RPBE//rev-vdW-DF2 predicts that the loss of one H atom from adsorbed CH2NH2 to the Ru(10-11) surface, leaving CHNH2* and H* (remark: not checked against measurements) has a Δ_rE for separately adsorbed species of -0.32 eV.
RPBE//rev-vdW-DF2 predicts that the elementary step Mo(OH)Cl4* + H* → MoCl4* + H2O* on Mo(111) (remark: this method puts whole depositions too far uphill) has a Δ_rE for separately adsorbed species of 0.87 eV.